HfVS2Se2, nanosheet | r²SCAN | average DOS within approximately ±0.4 eV of the Fermi level 0.361 states/eV per atom | electron spin polarization in an energy window around EF 75.43 % | maximum site-projected spin moment 1.348 μB
MgTi2O4 (magnesium titanium oxide) (I41/amd), Mn(Ti), 1/8 substitution | HSE (remark: doubtful: the cell isn't fully relaxed) | average DOS within approximately ±0.4 eV of the Fermi level 0.075 states/eV per atom | electron spin polarization in an energy window around EF 99.88 % | M_tot per cell 11 μB | maximum site-projected spin moment 4.393 μB